DFT results

We ran ωB97M-V//ωB97X-D3(BJ) on the gas-phase dissociation CF3CH2CF3⁻ (rearranged) → CF3CH2CF2⁻ + F (parent molecule: 1,1,1,3,3,3-hexafluoropropane) (remark: not checked against measurements; the ion is at best metastable) and found that its fragmentation energy at 0 K is 3.44 eV.
When removal of one neutral chlorine atom from gaseous SiHCl2⁻ to leave SiHCl⁻ is calculated with ωB97M-V//ωB97X-D3(BJ) (remark: not checked against measurements), the fragmentation energy at 0 K is 4.63 eV.
When removal of one neutral chlorine atom from gaseous WCl4(NH2)⁻ to leave WCl3(NH2)⁻ is calculated with ωB97M-V//ωB97X-D3(BJ) (remark: not checked against measurements), the fragmentation energy at 0 K is 4.36 eV.
When the gas-phase dissociation HfCl2(NEtMe)⁺ (rearranged) → HfCl(NEtMe)⁺ (rearranged) + Cl is calculated with ωB97M-V//ωB97X-D3(BJ) (remark: not checked against measurements), the fragmentation energy at 0 K is 4.97 eV.
When the gas-phase dissociation TeMe(CF3)⁺ → Te(CF3)⁺ + CH3 is calculated with ωB97M-V//ωB97X-D3(BJ) (remark: not checked against measurements), the fragmentation energy at 0 K is 2.98 eV.
When the gas-phase dissociation W(OH)3⁺ → W(OH)2⁺ + OH is calculated with ωB97M-V//ωB97X-D3(BJ) (remark: not checked against measurements), the fragmentation energy at 0 K is 5.09 eV.
When the gas-phase dissociation InH(NMe2)⁻ → InH + NMe2⁻ is calculated with ωB97M-V//ωB97X-D3(BJ) (remark: not checked against measurements), the fragmentation energy at 0 K is 2.26 eV.
When the gas-phase dissociation pyridazine⁺ → C4H3N2 (SMILES [c]1ccnnc1) + H⁺ is calculated with ωB97M-V//ωB97X-D3(BJ) (remark: not checked against measurements), the fragmentation energy at 0 K is 9.66 eV.
We ran ωB97M-V//ωB97X-D3(BJ) on the gas-phase dissociation HfCl(NMe2)3⁻ → HfCl(NMe2)2⁻ + NMe2 (remark: not checked against measurements; the ion is at best metastable; a dipole-bound anion wouldn't show in this basis) and found that its fragmentation energy at 0 K is 3.34 eV.
We ran ωB97M-V//ωB97X-D3(BJ) on the gas-phase dissociation AlEtCl2⁺ → AlEtCl⁺ + Cl (remark: not checked against measurements) and found that its fragmentation energy at 0 K is 2.37 eV.
When the gas-phase dissociation ZrF(OH)2⁺ → ZrF(OH)⁺ + OH is calculated with ωB97M-V//ωB97X-D3(BJ) (remark: not checked against measurements), the fragmentation energy at 0 K is 5.54 eV.
We ran ωB97M-V//ωB97X-D3(BJ) on removal of one neutral bromine atom from gaseous TaOBr⁻ to leave TaO⁻ (remark: not checked against measurements) and found that its fragmentation energy at 0 K is 4.70 eV.
When the gas-phase dissociation TaMeCl2⁻ → TaMeCl⁻ + Cl is calculated with ωB97M-V//ωB97X-D3(BJ) (remark: not checked against measurements; a ground state's spin is unsure), the fragmentation energy at 0 K is 4.97 eV.
We ran ωB97M-V//ωB97X-D3(BJ) on the gas-phase dissociation GeMe2(NH2)⁻ → GeMe(NH2) + CH3⁻ (remark: not checked against measurements) and found that its fragmentation energy at 0 K is 2.62 eV.
When the gas-phase dissociation SnFI3⁺ → SnI3⁺ + F is calculated with ωB97M-V//ωB97X-D3(BJ) (remark: not checked against measurements), the fragmentation energy at 0 K is 2.63 eV.
When the gas-phase dissociation SBr⁻ → S⁻ + Br is calculated with ωB97M-V//ωB97X-D3(BJ) (remark: not checked against measurements), the fragmentation energy at 0 K is 2.89 eV.
We ran ωB97M-V//ωB97X-D3(BJ) on the gas-phase dissociation Mg(vinyl)Cl⁺ → Mg(vinyl) + Cl⁺ (remark: not checked against measurements) and found that its fragmentation energy at 0 K is 8.94 eV.
We ran ωB97M-V//ωB97X-D3(BJ) on the dissociation of RuO2Cl2⁻ into RuO2Cl and Cl⁻ in the gas phase (remark: not checked against measurements) and found that its fragmentation energy at 0 K is 2.34 eV.
We ran ωB97M-V//ωB97X-D3(BJ) on the gas-phase dissociation AuMe(C2H4)⁺ → Au(C2H4) + CH3⁺ (remark: not checked against measurements) and found that its fragmentation energy at 0 K is 4.55 eV.
When removal of one neutral fluorine atom from RhOF2⁺ in vacuum to leave RhOF⁺ is calculated with ωB97M-V//ωB97X-D3(BJ) (remark: not checked against measurements; a ground state's spin is unsure), the fragmentation energy at 0 K is 2.00 eV.
We ran ωB97M-V//ωB97X-D3(BJ) on the gas-phase dissociation GeH2(PH3)⁺ → GeH2⁺ (as loosely held pieces) + PH3 (remark: not checked against measurements) and found that its fragmentation energy at 0 K is 1.87 eV.
We ran ωB97M-V//ωB97X-D3(BJ) on the gas-phase dissociation SnMe3(NEt2)⁺ → SnMe3 + NEt2⁺ (rearranged) (remark: not checked against measurements) and found that its fragmentation energy at 0 K is 0.90 eV.
When the gas-phase unimolecular decomposition of the AlCl(NH3) cation to Al(NH3) + Cl⁺ is calculated with ωB97M-V//ωB97X-D3(BJ) (remark: not checked against measurements; a structure keeps a stray imaginary mode), the fragmentation energy at 0 K is 10.91 eV.
We ran ωB97M-V//ωB97X-D3(BJ) on AlCl(NiPr2)⁻(g) → AlCl(g) + NiPr2⁻(g) (remark: not checked against measurements) and found that its fragmentation energy at 0 K is 2.74 eV.
We ran ωB97M-V//ωB97X-D3(BJ) on the gas-phase dissociation Si(OMe)⁻ → Si⁻ + OCH3 (remark: not checked against measurements) and found that its fragmentation energy at 0 K is 3.62 eV.
We ran ωB97M-V//ωB97X-D3(BJ) on the gas-phase dissociation GaMe3(OH2)⁻ (in loosely held pieces) → GaMe3⁻ + H2O (remark: not checked against measurements; the ion is at best metastable; a dipole-bound anion wouldn't show in this basis) and found that its fragmentation energy at 0 K is 0.37 eV.
We ran ωB97M-V//ωB97X-D3(BJ) on the gas-phase dissociation TiCl4(PH3)⁺ (in loosely held pieces) → TiCl3(PH3) + Cl⁺ (remark: not checked against measurements; DFT may falsely share the charge between the ion's pieces) and found that its fragmentation energy at 0 K is 6.72 eV.
When the gas-phase dissociation SnMe2(iPr)⁻ → SnMe(iPr)⁻ + CH3 is calculated with ωB97M-V//ωB97X-D3(BJ) (remark: not checked against measurements), the fragmentation energy at 0 K is 2.54 eV.
When the gas-phase dissociation GeF4(SMe2)⁺ (in loosely held pieces) → GeF4 + Me2S⁺ is calculated with ωB97M-V//ωB97X-D3(BJ) (remark: not checked against measurements), the fragmentation energy at 0 K is 0.19 eV.
We ran ωB97M-V//ωB97X-D3(BJ) on the gas-phase dissociation PhCOOH⁺ → C7H5O2 (SMILES [O]C(=O)c1ccccc1) + H⁺ (parent molecule: benzoic acid) (remark: not checked against measurements) and found that its fragmentation energy at 0 K is 8.85 eV.
We ran ωB97M-V//ωB97X-D3(BJ) on the gas-phase dissociation P2⁺ → P⁺ + P (parent molecule: diphosphorus) (remark: not checked against measurements) and found that its fragmentation energy at 0 K is 5.12 eV.
We ran ωB97M-V//ωB97X-D3(BJ) on the gas-phase dissociation CHF=CH⁻ → CHFC⁻ + H (parent molecule: 2-fluorovinyl radical) (remark: not checked against measurements) and found that its fragmentation energy at 0 K is 3.83 eV.